{"compound": "Li3PaSn2Te6", "space_group": "C2/m, monoclinic", "method": "r2SCAN+rVV10", "electron effective mass [m_e]": 38.00}
{"compound": "CaEuAl3O7", "space_group": "P21, monoclinic", "method": "DFT (r2SCAN)", "electron effective mass [m_e]": 25.00}
{"compound": "K4Pm3AcO8", "space_group": "R-3m, rhombohedral", "method": "DFT (r2SCAN)", "electron effective mass [m_e]": 0.74}
{"compound": "CsYGeBr6", "space_group": "P312, trigonal", "method": "r2SCAN+rVV10", "electron effective mass [m_e]": 2.30}
{"compound": "BaAgPS4", "space_group": "I-4, tetragonal", "method": "r2SCAN+rVV10", "electron effective mass [m_e]": 2.70}
{"compound": "Na2CuF5", "space_group": "Imm2, orthorhombic", "method": "DFT (r2SCAN)", "electron effective mass [m_e]": 2.90}
{"compound": "Cs2Ni3Se4", "space_group": "Fmmm, orthorhombic", "method": "r2SCAN+rVV10", "electron effective mass [m_e]": 1.20}
{"compound": "CaSn2S5", "space_group": "Pmmn, orthorhombic", "method": "r2SCAN+rVV10", "electron effective mass [m_e]": 0.36}
{"compound": "Er7IrI12", "space_group": "R-3, rhombohedral", "method": "r2SCAN+rVV10", "electron effective mass [m_e]": 2.20}
{"compound": "CuInGeS4", "space_group": "I-4, tetragonal", "method": "DFT (r2SCAN)", "electron effective mass [m_e]": 0.25}
{"compound": "Ba3GaAs3", "space_group": "Cmce, orthorhombic", "method": "r2SCAN+rVV10", "electron effective mass [m_e]": 0.64}
{"compound": "YAlO3", "space_group": "Cmcm, orthorhombic", "method": "DFT (r2SCAN)", "electron effective mass [m_e]": 0.45}
{"compound": "RbAg2CeCl8", "space_group": "P-1, triclinic", "method": "r2SCAN+rVV10", "electron effective mass [m_e]": 3.10}
{"compound": "InGa2As3", "space_group": "Cc, monoclinic", "method": "r2SCAN+rVV10", "electron effective mass [m_e]": 0.05}
{"compound": "K2Li(NH2)3", "space_group": "P42/m, tetragonal", "method": "DFT (r2SCAN)", "electron effective mass [m_e]": 0.54}
{"compound": "PrCuS2", "space_group": "P21/c, monoclinic", "method": "DFT (r2SCAN)", "electron effective mass [m_e]": 0.49}
{"compound": "ZrTiO4", "space_group": "I41md, tetragonal", "method": "DFT (r2SCAN)", "electron effective mass [m_e]": 2.20}
{"compound": "YPdF5", "space_group": "P-1, triclinic", "method": "DFT (r2SCAN)", "electron effective mass [m_e]": 2.60}
{"compound": "Bi2In4S9", "space_group": "P-3c1, trigonal", "method": "DFT (r2SCAN)", "electron effective mass [m_e]": 0.72}
{"compound": "C26H26O8", "space_group": "P-1, triclinic", "method": "r2SCAN+rVV10", "electron effective mass [m_e]": 5.50}
{"compound": "GaCrWO6", "space_group": "P42nm, tetragonal", "method": "r2SCAN+U", "electron effective mass [m_e]": 2.40}
{"compound": "Ba2CrO4", "space_group": "P21/m, monoclinic", "method": "r2SCAN+U", "electron effective mass [m_e]": 4.30}
{"compound": "Li4CoSnO6", "space_group": "C2, monoclinic", "method": "r2SCAN+U", "electron effective mass [m_e]": 12.00}
{"compound": "NbVCo2Sn2", "space_group": "Pm, monoclinic", "method": "DFT (r2SCAN)", "electron effective mass [m_e]": 0.63}